Simulation summary

Q: What does r²SCAN give for Heusler LiAg2Sn?
A: The calculated bandgap energy is 0.0 eV.

Experiment gives Bi2Se3 (R-3m) a band gap of 0.28 eV (tetradymite type).
Task: estimate the HSE06 with spin-orbit coupling result for rhombohedral Bi2Se3 (R-3m).
Answer: calculated bandgap energy 0.1 eV

When CsLaZnTe3 (Cmcm) is measured, the band gap is 2.12 eV (orthorhombic, approximate).
Task: estimate the an optimally tuned hybrid with spin-orbit coupling result for CsLaZnTe3 (Cmcm, No. 63).
Answer: calculated bandgap energy 2.6 eV

Q: What does G0W0 with spin-orbit coupling give for CdGeI4 (C2/m, No. 12)?
A: The calculated bandgap energy is 2.9 eV.